Calculated properties

Q: What does Boltzmann transport with scattering in proportion to the density of states (r²SCAN's bands fitted to HSE06's, with spin-orbit coupling) give for rocksalt cadmium sulfide (temperature: 600, bands: hse06, doping: 21)?
A: The thermopower at 600 K for hole doping of 10²¹ cm⁻³ in the DOS scattering model is 203 uV/K.

Task: estimate the Boltzmann transport with scattering in proportion to the density of states (r²SCAN's bands fitted to HSE06's, with spin-orbit coupling) result for alpha-mercury sulfide.
Answer: thermopower at 600 K for hole doping of 10²¹ cm⁻³ in the DOS scattering model 102 uV/K

Q: What does Boltzmann transport with scattering in proportion to the density of states (r²SCAN's bands fitted to HSE06's, with spin-orbit coupling) give for Mg₄SiS₆ (Cc)?
A: The thermopower at 600 K for hole doping of 10²¹ cm⁻³ in the DOS scattering model is 90 uV/K.